DFT results

YMgAl$_2$ (space group P4/mmm) by DFT (r2SCAN) => d$_{NN}$(Mg–Al) 3.08 Å, d$_{NN}$(Y–Al) 3.08 Å
Hf$_5$VRu$_4$ (space group P4/mmm) by DFT (r2SCAN) => d$_{NN}$(Hf–Ru) 2.79 Å, d$_{NN}$(Hf–V) 2.87 Å
Na$_3$TcF$_8$ (space group Pm$\bar{3}$m) by DFT (r2SCAN) => d$_{NN}$(Tc–F) 2.01 Å, d$_{NN}$(Na–F) 2.35 Å
Ba$_2$MgMo$_4$O$_{10}$(SeO$_3$)$_4$ (space group P1) by r2SCAN+U => d$_{NN}$(Se–O) 1.67 Å, d$_{NN}$(Mo–O) 1.70 Å, d$_{NN}$(Mg–O) 1.96 Å, d$_{NN}$(Ba–O) 2.59 Å
ZrNb$_2$Ga (space group Cmcm) by DFT (r2SCAN) => distance between nearest niobium atoms 2.75 Å, d$_{NN}$(Nb–Ga) 2.78 Å, d$_{NN}$(Zr–Ga) 2.82 Å
SrPdGe (space group P2$_1$3) by DFT (r2SCAN) => d$_{NN}$(Pd–Ge) 2.41 Å, d$_{NN}$(Sr–Pd) 3.25 Å
RbIr(PO4)2 (space group R-3) by DFT (r2SCAN) => d$_{NN}$(P–O) 1.48 Å, d$_{NN}$(Ir–O) 1.95 Å, d$_{NN}$(Rb–O) 3.00 Å
MgAlNpO$_6$ (space group P$\bar{3}$1c) by DFT (r2SCAN) => d$_{NN}$(Al–O) 1.91 Å, d$_{NN}$(Np–O) 2.01 Å, d$_{NN}$(Mg–O) 2.15 Å